First-principles data

As measured, Cu (Fm-3m) has a mean surface energy of 1.78 J/m². The (001) face of face-centered cubic Cu (21.7 Å thick film) was studied in PET-OMat-S (machine-learned potential), where its surface energy equals 1.60 J m⁻².